First-principles data

DyY [R-3m] / LDA / magnetic moment per atom: 2.35 μB per atom